DFT results

r²SCAN+rVV10//rev-vdW-DF2 run on MoOF4/Mo(111) adsorption system (remark: the same calculation in rev-vdW-DF2 missed its lab check; some starts fell apart, so it may be short-lived) finished: energy of adsorption (negative = exothermic) = -5.41 eV, formation energy relative to Mo(s), HF(g), H2O(g) and H2(g) = -6.65 eV
r²SCAN+rVV10 run on SOCl2 adsorbed on bare NiSi(010), in the setting Pnma, whose b is the shortest axis, coverage 0.89 per nm², intact (remark: not checked against measurements; the thin slab distorts; the surface is metastable, as it has a lower form; at best metastable, as a reacted form is lower in r2SCAN+rVV10) finished: adsorption energy, defined as E(adsorbate/surface) − E(surface) − E(free adsorbate) = -3.83 eV
r²SCAN+rVV10 run on NEt3 adsorbed on amorphous Si3N4 with 4.3 NH2 and 4.3 NH per nm², 0.86 intact molecules per nm² (remark: not checked against measurements; one small patch, and a learned potential made the glass; the surface is metastable, as it has a lower form) finished: adsorption energy, defined as E(adsorbate/surface) − E(surface) − E(free adsorbate) = -0.68 eV
HSE06-D3//r²SCAN+rVV10 run on MoCl5 on clean α-MoO3(010), 0.77 intact molecules per nm² (remark: not checked against measurements; the gap nearly closes, so it's sensitive to the cell and method) finished: adsorption energy, defined as E(adsorbate/surface) − E(surface) − E(free adsorbate) = -0.75 eV